DFT results

formula  system  theory  remark  result
amorphous SiO2 with 4.1 OH per nm²  tetrakis(dimethylamido)zirconium adsorbed on a full inhibitor layer of (dimethylamino)trimethylsilane (bound by SiMe3(NMe2) + H* → SiC3H9* + C2H7N; 2.8 per nm²), less one molecule per cell,, 1.45 nm² cell, gas at 10 Pa  transition-state theory on optB88-vdW//r2SCAN+rVV10  not checked against measurements; one patch of a glass that a learned potential made; the slab has a lower form; with estimated vibrations  log10 of the equilibrium fractional coverage by the intact molecule, ignoring reactions (250 °C) -5.9
bare W(110)  MoO2Cl2 adsorbed on a full inhibitor layer of 3-hexyne (bound by hexyne → C6H9* + ½ H2; 3.4 per nm²), less one molecule per cell,, 1.48 nm² cell, gas at 10 Pa  transition-state theory on r2SCAN+rVV10  not checked against measurements; with estimated vibrations  log10 of the equilibrium fractional coverage by the intact molecule, ignoring reactions (400 °C) 0.0
Ru (0001), bare  isopropoxodimethylaluminium adsorbed on a full inhibitor layer of (dimethylamino)trimethylsilane (bound by SiMe3(NMe2) → SiC5H14N* + ½ H2; 1.9 per nm²), less one molecule per cell,, supercell area 1.57 nm², p_gas = 10 Pa  transition-state theory on rev-vdW-DF2//r2SCAN+rVV10  not checked against measurements; with estimated vibrations  log10 of the equilibrium fractional coverage by the intact molecule, ignoring reactions (250 °C) 0.0
amorphous Si3N4 with 4.3 NH2 and 4.3 NH per nm²  tetrakis(dimethylamido)hafnium adsorbed on a full inhibitor layer of benzotriazole (bound by benzotriazole + NH2* → C6H4N3* + NH3; 3.4 per nm²), 1.16 nm² cell, gas at 10 Pa  transition-state theory on optB88-vdW//r2SCAN+rVV10  not checked against measurements; one patch of a glass that a learned potential made; the slab has a lower form; with estimated vibrations  log10 of the equilibrium fractional coverage by the intact molecule, ignoring reactions (250 °C) -7.0